First-principles data

Silicon at the lanthanum position (SiLa) in A-La2O3 was studied in r2SCAN, where its Bader charge on Si for defect charge state q = +1 equals 3.29 e and its Bader charge on Si for defect charge state q = -1 equals 1.83 e.

Within ωB97M-V//ωB97X-D3(BJ), the gas-phase dissociation Ga(iPr)3 → Ga(iPr)2 + iPr (remark: not checked against measurements) is found to have a bond dissociation energy at 0 K of 2.76 eV.

Within binary-encounter-Bethe (BEB) theory on Hartree-Fock orbitals with an ωB97M-V threshold, gaseous IrOF2 (name: difluorooxoiridium) (remark: not checked against measurements; Hartree-Fock's electronic state may differ from DFT's) is found to have a total cross section for ionization by electron impact at 100 eV of 7.36 Å², a total cross section for ionization by electron impact at 200 eV of 6.67 Å², a total cross section for ionization by electron impact at 500 eV of 4.37 Å² and a total cross section for ionization by electron impact at 1000 eV of 2.78 Å².

Within RPBE, an O vacancy near the SiO2/Si0.5Ge0.5(001) interface, Si0.5Ge0.5 coherently strained to Si (0.9 Å into the Si0.5Ge0.5 from interface 1, total charge 0, reaction: Si-Si + H2 → Si-H + H-Si) (remark: one path at one site in one model; not checked against measurements) is found to have a reverse reaction barrier of 1.77 eV.

Within RPBE on r2SCAN+rVV10 geometries, one Al atom on free-standing monolayer 1H-MoS2 with O substituting both S atoms of one column (remark: the same calculation in r2SCAN+rVV10 missed its lab check) is found to have a binding energy at the most stable site, relative to the free atom (positive = bound) of 1.55 eV, an ETS − E_free atom for penetration through the sheet of 2.21 eV, a most favourable site energy, adatom on the perfect sheet taken as zero of -0.56 eV and a transition-state energy for passing through the sheet, relative to an adatom on the pristine sheet of 3.20 eV.

Within ωB97M-V//ωB97X-D3(BJ), gaseous [InF3]2 (name: indium trifluoride dimer) (remark: not checked against measurements) is found to have an adiabatic ionization potential with rearrangement of the cation of 12.00 eV, an EA_v of 1.72 eV, an adiabatic electron affinity (rearranged anion) of 3.04 eV and an anion VDE (rearranged anion structure) of 4.86 eV.

Within r2SCAN, interstitial chlorine in amorphous indium gallium oxide (In:Ga = 1:5) (vs. ½Cl2, Fermi level set to the CB edge, relaxed site structure for q = -1: twofold-coordinated chloride, r(Cl–Ga) = 2.33 Å and 2.67 Å) (remark: a learned potential made the glass; not checked against measurements; one site in one model) is found to have a defect formation energy E^f[X^q] for q = -1 of -1.22 eV.

the gas-phase reaction Pd(dmap)2 + H2O → Pd(OH)(dmap) + Hdmap (dmap: 1-dimethylamino-2-propoxo) was studied in CCSD(T)//PBE0-D3(BJ) (remark: not checked against measurements; the saddle lies below the separated products; the barrier from the reactants' complex may be much higher), where its single-step enthalpy barrier at 298 K from separated reactants equals 61.9 kJ/mol.

The reaction Zr-O + H2O → Zr-OH + H-O of one molecule with one Zr-O bond in amorphous ZrSiO4 (at one 2.12 Å bond picked as typical, with the attacked Zr bonded to 7 O, and the leaving O to 3 Zr at angles of 109° and 132° to the bond) was studied in r2SCAN+rVV10 (remark: a learned potential made the glass; other bonds change too; the attacked bond doesn't fully break; includes a lasting rearrangement of the glass), where its zero-point energy correction to the reaction energy (relative to the free gas and the empty glass) equals 0.11 eV.

N on O's site in InGaZnO4 in P2/m (with its cations ordered, on the O site with 2 Ga + 2 Zn neighbours at a mean 2.03 Å, net spin 2 μB at charge +1 and 1 μB at charge 0, in a metastable form at charge +1) was studied in DD-r2SCAN (remark: one charge is never the lowest (negative U); such values missed their lab check), where its vertical optical emission energy, conduction band to defect, charge +1 before capture equals 2.15 eV, its vertical optical transition energy for electron ionization at q = 0 equals 4.03 eV, its photon energy of vertical emission on hole capture at charge 0, if radiative equals 0.06 eV and its vertical optical transition energy for hole ionization at q = +1 equals 1.93 eV.

Within r2SCAN+rVV10, 3-hexyne adsorbed on bare Co(0001) (intact molecule, surface coverage 0.68 nm^-2) is found to have a Bader net charge on the adsorbed molecule or its fragments of -0.74 e, a work function change upon adsorption of -0.67 eV and an absolute net spin population of the adsorbate from Hirshfeld analysis of 0.11 μ_B.

Antimony at the silicon position (SbSi) in beta-Si3N4 (total magnetic moment 1 μB for q = 0 and 0 μB for q = -1, metastable configuration at q = 0) was studied in HISS (remark: it has rearranged away from the named sites; one charge is never the lowest (negative U)), where its ΔQ in the one-dimensional configuration coordinate diagram (0/-1) equals 1.11 amu^½ Å and its largest shift in atomic position between the relaxed 0 and -1 charge states equals 0.11 Å.

Al(Me-amd)(CH3)2 adsorbed on Ni(111) (Me-amd: N,N'-dimethylacetamidinate) was studied in optB88-vdW//rev-vdW-DF2 (remark: the same calculation in rev-vdW-DF2 missed its lab check on binding energies), where its Gibbs adsorption energy within the harmonic approximation at 200 °C and 10 Pa equals -0.24 eV, its Gibbs adsorption energy within the harmonic approximation at 300 °C and 10 Pa equals 0.11 eV and its Gibbs adsorption energy within the harmonic approximation at 400 °C and 10 Pa equals 0.44 eV.

Within a mean-field microkinetic model on optB88-vdW//rev-vdW-DF2 (worse than guessing on published processes), thermal ALD of Ru on Ru(0001) using Ru(dmbd)(CO)3 and (CH3)2NNH2 (doses: 10 Pa for 2 s then 100 Pa for 10 s, with 5 s purges, dmbd: 2,3-dimethylbutadiene) (remark: this model missed its lab check; the model has no sink for the precursor's carbon, so any that stays limits growth; self-limited growth, with solid C favoured) is found to have a net GPC (Ru, 300 °C) of 0.47 atoms/nm² and a net GPC (Ru, 400 °C) of 2.7 atoms/nm².

The reaction InCH3(g) → InCH3* (adsorption of a growth species) on clean AlN (10-10) (A = 1.23 nm² per surface cell) was studied in ωB97M-V//r2SCAN+rVV10 (remark: not checked against measurements), where its adsorption energy E_ads (negative if bound) equals -2.08 eV.

Interstitial B in HfSiO4 in I41/amd was studied in DD-RSH-CAM (remark: a lower state may be missing; a charge may not be stable; this method missed its lab check), where its trap level Et − Ev (1−/2−) equals 7.07 eV, its trap depth Ec − Et (1−/2−) equals 1.79 eV, its trap level Et − Ev (2−/3−) equals 7.09 eV and its trap depth Ec − Et (2−/3−) equals 1.77 eV.

Within optB86b-vdW, a bilayer of WSSe (S-W-Se from the bottom) sliding from AbA BcB to AbA CaC stacking (stacking sequence read from the bottom up, capital letters denote anions) (remark: not checked against measurements) is found to have an a (constrained to the monolayer lattice constant aML) of 3.232 Å, a change in the electrostatic potential rise from the vacuum below to the vacuum above of 111.1 mV and a half the magnitude of the change in 2D out-of-plane polarization on switching of 0.492 pC/m.

Within rev-vdW-DF2, Al(N(CH3)2)Cl* → Al(N(CH3)2)* + Cl* on the Al/Rh-terminated RhAl(110) surface is found to have a transition-state Al–Cl bond length for the bond being broken of 2.78 Å, a TS imaginary mode frequency with a frozen slab (absolute value) of 82 cm^-1, a q_Bader(ads) at the TS of 0.40 e and a change in forward activation energy on including zero-point energy of -0.04 eV.

Within r2SCAN+rVV10, a free-standing (100) film of 8 cation layers cut from anatase (I41/amd) TiO2 (2×1 cell, with 10 H2O taken up on each face per 72 Å² cell) (remark: not checked against measurements) is found to have an effective coordination number in cation layer 1 from the surface, averaged over both faces of 5.5, an effective coordination number in cation layer 2 from the surface, averaged over both faces of 5.9, an effective coordination number in cation layer 3 from the surface, averaged over both faces of 5.9 and an effective coordination number in cation layer 4 from the surface, averaged over both faces of 6.0.

An ordered monolayer of the phosphonic acid C18H39O3P (R-PO(OH)2 → RPO3H* + ½ H2, R = octadecyl) on bare Au(111) surface (Γ = 3.92 molecules nm⁻², 2/cell) was studied in BEEF-vdW on rev-vdW-DF2 geometries (remark: not checked against measurements; without the herringbone reconstruction), where its reaction energy per molecule relative to the uncoated surface and gas-phase molecules (negative = favorable) equals -1.10 eV and its work function of the unfunctionalized surface equals 5.39 eV.

the gas-phase reaction Ir(MeCp)(cod) → Ir(cyclo[CH2CH2CHCHCH2CHCHCH])(MeCp) + H (cod: 1,5-cyclooctadiene) was studied in optB88-vdW//PBE0-D3(BJ) (remark: not checked against measurements), where its molar reaction enthalpy at 298 K equals 367.6 kJ/mol.

Hf0.5Zr0.5O2 (polar orthorhombic, Pca2_1) with Ca on 3.12% of cation sites and O-site vacancies of which 1.56% of O sites are compensating and 1.56% uncompensated (zero stress, single Zr16Hf15CaO62 SQS cell, homogeneous polarization switching with polar and spacer layers interchanged) was studied in PBEsol (remark: not checked against measurements), where its polarisation switching barrier equals 51.2 meV per formula unit, its energy of the switched state referenced to the as-built state, dopants staying on the same sites equals 22.7 meV per formula unit and its spontaneous polarisation along c, taken as half the switched charge equals 49.2 μC/cm2.

Within LAK, F_O in the TaC(001)–m-HfO2(001)–TaC(001) capacitor stack (within the monoclinic HfO2 layer, d = 8.9 Å from the electrode's outermost plane, interface 1, 3 Hf neighbours, 7.5×10¹³ cm^-2) (remark: one site in one model) is found to have a defect charge state q at the Fermi level of the electrode of 1 e, a number of electrons transferred from the defect to the electrode (Bader) of 0.36 and a net Bader charge of the F atom of -0.82 e.

a pseudomorphic Ni overlayer on fcc Co(110) was studied in r2SCAN+rVV10, where its film strain from lattice mismatch, own FCC (110) reference (+ = tensile, − = compressive) equals 1.1 %.

Within r2SCAN+rVV10, the reaction SiHCl3(g) → SiCl3* + H* (dissociative adsorption) at two neighbouring rebonded atoms at a step's foot (bare Si and bare Si) on otherwise hydrogen-terminated Si(001) 2x1 surface with rebonded SB-type steps (A = 4.73 nm² per surface cell) (remark: this method missed its lab check on barriers) is found to have an activation barrier from the adsorbed state of 0.07 eV, a saddle-point energy relative to the separated reactants of -0.28 eV, an activation energy of the reverse reaction of 2.44 eV and a maximum uphill energy along the reaction pathway, from any state to any later one of 0.07 eV.

TiSi2 in Fddd, No. 70 (C54 structure, axes b < a < c, in compression along [010], other stresses relaxed) was studied in r2SCAN (remark: not checked against measurements; approximate; only a few wavevectors were tested), where its critical true stress σc (phonon instability occurs first) equals 53.3 GPa and its nominal compressive strain at the onset of instability equals 13.2 %.

wurtzite GaN with 8.33% Ca and 8.33% Ti on the cation sublattice ((0001)-oriented film at -2% biaxial strain, single Ga40Ca4Ti4N48 special quasirandom structure) was studied in LDA (remark: not checked against measurements), where its open-circuit longitudinal sound velocity along the c axis equals 7.76 km s⁻¹.

Within RPBE//rev-vdW-DF2, adsorbed layer of Si atoms on Cu(111) (in-plane cell area 0.9 nm²) (remark: at best metastable in rev-vdW-DF2) is found to have an average formation energy per adsorbed species at 15.5 per square nanometre, relative to SiH4 and H2 in the gas phase of 0.02 eV, an average formation energy per adsorbed species at 16.6 per square nanometre, relative to SiH4 and H2 in the gas phase of 0.11 eV and an average formation energy per adsorbed species at 17.7 per square nanometre, relative to SiH4 and H2 in the gas phase of 0.19 eV.

Fluorine at the arsenic position (FAs) in GaAs (charge 0, atom: As with 4 Ga at 2.47 to 2.50 Å, 3.9 Å from the defect) was studied in r2SCAN ΔSCF (remark: such values missed their lab check; one k-point can split like atoms by about 0.3 eV), where its As 3d core-level shift relative to the perfect crystal equals 0.10 eV, its initial-state term of ΔEB(As 3d) (defective minus perfect crystal) equals 0.14 eV and its final-state term of the As 3d CLS (referenced to the defect-free bulk) equals -0.04 eV.

gaseous Ru(OMe) (name: methoxoruthenium) was studied in ωB97M-V//ωB97X-D3(BJ), where its weight of Ru-centered 4d orbitals in the vertical-ionization hole orbital equals 88 %, its weight of Ru-centered 5s orbitals in the vertical-ionization hole orbital equals 6 % and its r.m.s. radius of the orbital that loses an electron on vertical ionisation equals 1.2 Å.

Within HSE06, the vacancy–nitrogen complex (VO–NO) in HfZrO4 in Pc, No. 7 (polar orthorhombic phase, Hf and Zr in alternate (001) planes, charge 0, spin 1/2, on the O site with 1 Hf and 2 Zr at a mean 2.11 Å and the O site with 2 Hf and 2 Zr at a mean 2.19 Å, about C1 symmetry, nucleus: O with 2 Hf at 2.04 to 2.13 Å and 1 Zr at 2.16 Å, 3.19 Å from the atom with the most spin) is found to have an integrated p spin density inside the atomic PAW sphere of 0.017 electrons.

gaseous ZnF2 (name: zinc difluoride) was studied in ωB97M-V without VV10//ωB97X-D3(BJ), where its magnitude of the dipole moment equals 0.00 D.